Computed values

Au4 Pd1 Y1 [F-43m]; HSE06; computed electronic band gap 0.00 eV
Au1 Br1 Ca2 O2 [R-3m], (0001) plane strained biaxially by -4.5%, remaining dimensions unchanged; PBEsol; frequency of the lowest Γ-point optical mode (negative values denote imaginary frequencies) 79.48 cm^-1; direction-averaged optical dielectric constant 4.797; direction-averaged n(0) 2.190; signed birefringence (nε − nω) -0.124
La3NOSeS [Cm]; PBEsol; heat of formation -2.36 eV/atom
Ag2 Cl6 Ge1 Sn1 [R3]; r2SCAN; frequency of the lowest Γ-point optical mode (negative values denote imaginary frequencies) 33.46 cm^-1; direction-averaged optical dielectric constant 3.512; direction-averaged n(0) 1.874; signed birefringence (nε − nω) -0.054
Au1 I3 Rb4 [Cmmm]; r2SCAN; heat of formation -1.44 eV/atom
Co1 Nb1 Si2 Ti1 [I-4m2], pressurized to 2.5 GPa; SevenNet-0 (machine-learned potential) (remark: without LO-TO splitting); top zone-centre optical mode 594 cm^-1
B1 La1 Pt3 [P4mm]; BEEF-vdW; computed electronic band gap 0.00 eV
Cr1 Ru3 [Pm-3m]; SCAN+rVV10; DOS near EF (about ±0.2 eV) 0.952 states/eV per atom; average Fermi velocity 4.787 10⁵ m/s
Au1 Co1 P1 [F-43m]; r2SCAN (remark: without LO-TO splitting); top zone-centre optical mode 249 cm^-1
NaAgS [P4/nmm]; r²SCAN0; mean atomic volume 19.6 Å³/atom
Ir2 V1 Zn1 [P4/mmm], biaxially strained by +2% in the (001) plane; r2SCAN; frequency of the lowest Γ-point optical mode (negative values denote imaginary frequencies) 84.62 cm^-1
Al1 I6 K2 Tl1 [R3], in the K2ScTlI6 lattice; LDA; computed electronic band gap 1.74 eV
Ge1 Si1 W1 [P3212]; HSE06; second-order elastic constant C13 149.6 GPa; second-order elastic constant C33 425.3 GPa; second-order elastic constant C44 136.0 GPa; Poisson's ratio (Hill) 0.234; vL (polycrystal) 6.079 km/s; speed of sound (shear waves, polycrystal) 3.584 km/s
Cu6MgAl [Fm-3m], on the lattice of Pt6MgAl; r²SCAN+D3(BJ)-ATM+SOC; DOS near EF (about ±0.2 eV) 0.327 states/eV per atom
Ga2 P1 Zr6 [P-62m]; HSE06; DOS near EF (about ±0.2 eV) 0.574 states/eV per atom
Lu2 Mo1 O6 [I-42m]; PET-OMat-S (machine-learned potential) (remark: without LO-TO splitting); top zone-centre optical mode 884 cm^-1
As3 Sc1 Se6 [R3m]; r²SCAN+D3(BJ); frequency of the lowest Γ-point optical mode (negative values denote imaginary frequencies) 12.29 cm^-1
α-SnS, biaxially strained by -3.6% in the (010) plane; r2SCAN; longest S–neighbour distance in the first coordination sphere 2.655 Å; out-of-plane strain ε⊥ for the (010) orientation 2.178 %
SnBrI3 [P21], at 3 GPa; HSE06+D3(BJ) (remark: doubtful); computed electronic band gap 2.15 eV
Nb1 Si4 Ti4 V1 [P4/m]; r2SCAN; ρ 4.987 g/cc; average nearest-neighbor distance 2.481 Å; a-axis length 6.580 Å; unit cell dimension c 3.442 Å; average distance d_avg from Nb to the 4 nearest atoms 2.627 Å; average distance d_avg from V to the 4 nearest atoms 2.556 Å
ScAlN2 [R-3m], -2.4% uniaxial strain along [11-20], other dimensions held; optB88-vdW; energy difference ΔE with respect to the unstrained lattice 8.937 meV/atom; applied uniaxial stress (σ > 0 for tension) -11.99 GPa
BiScO3 [R3c]; LDA; max. Γ phonon freq. (computed cell) 673.2 cm^-1
S3 Se2 Sn3 Te1 [P3m1]; rVV10; heat of formation -0.33 eV/atom
Bi1 O11 Sb1 Ti4 [Cm]; HSE06; max. Γ phonon freq. (computed cell) 933.1 cm^-1
Ag1 Cu7 [P4/mmm]; GFN1-xTB (tight binding); frequency of the lowest Γ-point optical mode (negative values denote imaginary frequencies) 41.67 cm^-1
B2 Sb1 Sc4 Te1 [P-6m2], in the Sc4C2SbTe lattice; vdW-DF2; DOS near EF (about ±0.2 eV) 0.952 states/eV per atom
W2Mo3 [R-3m]; r²SCAN+SOC; mean atomic volume 15.7 Å³/atom
Al3 Ga1 N2 P2 [I4/mmm]; GAM; DOS near EF (about ±0.4 eV) 0.262 states/eV per atom
Ca1 Pd2 Zr1 [P4/mmm]; PBEsol; VRH shear modulus G 32.77 GPa; Young's modulus (Voigt–Reuss–Hill average) 87.14 GPa; second-order elastic constant C11 130.4 GPa; second-order elastic constant C12 80.45 GPa; second-order elastic constant C13 54.62 GPa; second-order elastic constant C33 130.4 GPa
B2 Fe1 O6 Tl1 [R-3]; PET-OMat-S (machine-learned potential) (remark: not the ground state; without LO-TO splitting); top zone-centre optical mode 1178 cm^-1
Ga1 Ti3 Zn2 [P4/mmm]; LDA; DOS near EF (about ±0.2 eV) 0.929 states/eV per atom
Ga1 Li2 Rh1 [P4/mmm]; PBEsol (remark: doubtful: the cell is unstable against strain in DFT); second-order elastic constant C11 125.2 GPa; second-order elastic constant C12 143.4 GPa; second-order elastic constant C13 42.29 GPa; second-order elastic constant C33 101.0 GPa; second-order elastic constant C44 41.60 GPa